Crystal & Case & Functional & Remark & Result \\
\hline
clean Ge(001)-(2×1) surface, ε$_{xx}$ = ε$_{yy}$ = −3.0% & reaction Si2H6(g) → SiH3* + SiH3* (dissociative adsorption; the two halves go to the two atoms of one dimer) at whichever two nearby dimer atoms give the lowest path (bare Ge and bare Ge), periodic surface cell, 2.41 nm² & transition-state theory on r²SCAN+rVV10 & this method missed its lab check on barriers; a lower path may exist & log10 of the rate of crossing the barrier in s⁻¹ (from the gas at 1 Torr, per free site, 300 °C) -2.3; log10 of the rate of crossing the barrier in s⁻¹ (from the gas at 1 Torr, per free site, 400 °C) -1.7; log10 of the rate of crossing the barrier in s⁻¹ (from the gas at 1 Torr, per free site, 500 °C) -1.2; log10 of the rate constant of crossing the barrier in s⁻¹ (from the adsorbed state, 300 °C) 3.8; log10 of the rate constant of crossing the barrier in s⁻¹ (from the adsorbed state, 400 °C) 5.0; log10 of the rate constant of crossing the barrier in s⁻¹ (from the adsorbed state, 500 °C) 5.9 \\
β-Si3N4(0001) with 6.0 NH2 and 6.0 NH per nm² & reaction N-SiH2(NEt2)* + N2H4 → N-SiH2(NHNH2)* + HNEt2 (co-reactant's ligand exchange; following N-H* + SiH2(NEt2)2 → N-SiH2(NEt2)* + HNEt2; the grafted Si is bonded to one NH of the surface), 1.50 nm² cell & transition-state theory on HSE06-D3(BJ)//r²SCAN+rVV10 with a ωB97M-V cluster correction & r2SCAN+rVV10 missed its lab check on barriers & log10 of the rate of crossing the barrier in s⁻¹ (from the gas at 1 Torr, per free site, 100 °C) -13.6; log10 of the rate of crossing the barrier in s⁻¹ (from the gas at 1 Torr, per free site, 200 °C) -10.3; log10 of the rate of crossing the barrier in s⁻¹ (from the gas at 1 Torr, per free site, 300 °C) -8.2; log10 of the rate of crossing the barrier in s⁻¹ (from the gas at 1 Torr, per free site, 400 °C) -6.7; log10 of the rate constant of crossing the barrier in s⁻¹ (from the adsorbed state, 100 °C) -8.0; log10 of the rate constant of crossing the barrier in s⁻¹ (from the adsorbed state, 200 °C) -3.7 \\
α-cristobalite SiO2(101) with 4.9 single silanols per nm² & etch step (*O)SiF(CH3)2 + H2O(g) → *OH + SiF(CH3)2(OH)(g) (H2O breaking the last Si-O back bond), 1.63 nm² cell & transition-state theory on HSE06-D3(BJ)//r²SCAN+rVV10 with a ωB97M-V cluster correction & r2SCAN+rVV10 missed its lab check on barriers & log10 of the rate of crossing the barrier in s⁻¹ (from the gas at 1 Torr, per free site, 25 °C) -15.2; log10 of the rate of crossing the barrier in s⁻¹ (from the gas at 1 Torr, per free site, 250 °C) -8.0; log10 of the rate of crossing the barrier in s⁻¹ (from the gas at 1 Torr, per free site, 600 °C) -4.0; log10 of the rate constant of crossing the barrier in s⁻¹ (from the adsorbed state, 25 °C) -14.6; log10 of the rate constant of crossing the barrier in s⁻¹ (from the adsorbed state, 250 °C) -3.2; log10 of the rate constant of crossing the barrier in s⁻¹ (from the adsorbed state, 600 °C) 2.8 \\
Si(110), with one H on each top Si atom & etch step (*Si)(*SiH)2Si• + COF2(g) → (*Si)(*SiH)2SiF + COF(g) (the dangling bond taking F from COF2), 1.25 nm² cell & transition-state theory on rev-vdW-DF2//r²SCAN+rVV10 & r2SCAN+rVV10 missed its lab check on barriers; semilocal DFT tends to lower or remove radicals' barriers & log10 of the rate of crossing the barrier in s⁻¹ (from the gas at 1 Torr, per free site, 25 °C) -9.6; log10 of the rate of crossing the barrier in s⁻¹ (from the gas at 1 Torr, per free site, 250 °C) -4.3; log10 of the rate of crossing the barrier in s⁻¹ (from the gas at 1 Torr, per free site, 600 °C) -1.2; log10 of the rate constant of crossing the barrier in s⁻¹ (from the adsorbed state, 25 °C) -1.8; log10 of the rate constant of crossing the barrier in s⁻¹ (from the adsorbed state, 250 °C) 4.4 \\